Calculated properties

At the DFT-PBEsol level, V substituting for Co in CsCl-type CoSi (Pm-3m) (1 in 16) shows a substitution energy of 0.2 eV.

At the HSEsol level, the neutral hydrogen interstitial in trigonal KAgZrF6 (P312) (calculated in a cell of 27 atoms) shows a calculated widest gap near the Fermi level of 3.311 eV, a calculated gap between filled and empty levels of 1.676 eV, a net spin moment of the cell of 1 μB and a largest spin moment on one atom of 0.198 μB.

According to DFT-r2SCAN, monoclinic ZrTi3Nb3(001) surface (P21/m) (14.6 Å thick layer) has a surface energy of 2.1 J/m².

According to r²SCAN+D3(BJ)-ATM, the (100) surface of Nb3W3Mo2 (Immm) (9.0 Å film) has a density of states within about 0.2 eV of the Fermi level of 0.669 states/eV per atom.

According to SevenNet-0 (machine-learned potential), orthorhombic Mg5Pt6Al (Immm) has a lowest optical phonon at the zone centre (negative if imaginary) of 56.60 cm⁻¹.

At the DFT-PBEsol level, monoclinic MnCr2Co6Ge3 (C2/m) shows a volume of 11 Å³ per atom.

According to r²SCAN+D3(BJ)-ATM+SOC, selenium on the tellurium site in rhombohedral Cd2Zn2S3Te (R3m) (1 out of 4) has a substitution energy of -0.9 eV.

According to r²SCAN+D3(BJ)-ATM, a neutral missing sulfur atom (site 1 of 2) in tetragonal titanium disulfide (I4/m) (Ti-rich case, periodic cell with 36 atoms) has a formation energy of -0.3 eV.

At the MACE-MPA-0 (machine-learned potential) level, a neutral H interstitial in Mg2RhIn3 (Pmma) (24-atom cell, from the pure elements) shows a formation energy of 0.9 eV.

According to DFT-r2SCAN, a neutral missing cadmium atom (site 2 of 5) in trigonal MgCd5STe5 (P3m1) (36-atom cell, μ_i = μ_i(pure element)) has a formation energy of 2.8 eV.

According to DFT-r2SCAN, Ge substituting for P (site 1 of 3) in Ga2Al3P5 (I-4m2) (1 in 25) (remark: doubtful) has a net spin moment of the cell of 0.250 μB and a largest spin moment on one atom of 0.042 μB.

At the DFT-PBEsol level, silver on the copper site in rhombohedral Ti2Ta2Ru3Cu (R3m) (1 out of 4) shows a density of states within about 0.4 eV of the Fermi level of 0.777 states/eV per atom.

At the PBEsol+DMFT level, the neutral boron interstitial in tetragonal NbMnAu2 (P4/mmm) (calculated in a cell of 32 atoms) shows a largest lasting moment of a d shell in the paramagnet of 3.675 μB and a largest instantaneous moment of a d shell of 3.789 μB.

At the SCAN+rVV10 level, TmIn3 (Pm-3m) shows a density of states within about 0.2 eV of the Fermi level of 1.989 states/eV per atom, a mean Fermi velocity of 1.996 10⁵ m/s, a spin polarisation near the Fermi level of -79.94 % and a largest spin moment on one atom of 1.447 μB.

According to HSE12s, Sn substituting for Si (3-fold site) in ScRhNiSi3 (C2/m) (1 in 24) has a density of states within about 0.4 eV of the Fermi level of 0.289 states/eV per atom.

At the r²SCAN+D3(BJ) level, monoclinic W4ReS9Te (Cm) shows a formation energy of -0.8 eV per atom.